1. CrHf5 (space group Cmmm): PET-OMat-S (machine-learned potential) arithmetic mean of the Voigt and Reuss shear moduli 45.06 GPa, isotropic Young's modulus in the Voigt–Reuss–Hill (VRH) scheme 118.0 GPa, VRH Poisson's ratio 0.309, aggregate compressional wave velocity V_P 3.579 km/s, polycrystalline transverse sound velocity 1.880 km/s, Debye temperature from elastic wave velocities 228.7 K
2. Sn2CaSb (space group P4/mmm): PBEsol cell volume per atom 26.1 Å³ per atom
3. Pt2Re (space group Cmcm): HSE06 electronic DOS in a window of about ±0.2 eV centered on the Fermi energy 0.464 states/eV per atom
4. Sn3GeO8 (space group R-3): PET-OMat-S (machine-learned potential) average κ_L at 300 K 8.449 W m-1 K-1, κ_lat ⊥ c at 300 K 8.454 W m-1 K-1, κ_L along the c axis at 300 K 8.441 W m-1 K-1, average lattice thermal conductivity of the isotopically pure crystal at 300 K 8.649 W m-1 K-1
5. SnMnNa2I6 (space group R3): PET-OMat-S (machine-learned potential) cell volume per atom 38.3 Å³ per atom
6. VHf2SSe5 (space group P3m1): r2SCAN+rVV10 magnetization M 0.12 μ_B/atom
7. PdNiRh4La2B2 (space group I4/mmm), +3% uniaxial strain parallel to [001]: PBEsol (remark: without LO-TO splitting) top zone-centre optical mode 628 cm^-1
8. Sn3Si2 (space group R-3m): r²SCAN (remark: without LO-TO splitting) top zone-centre optical mode 442 cm^-1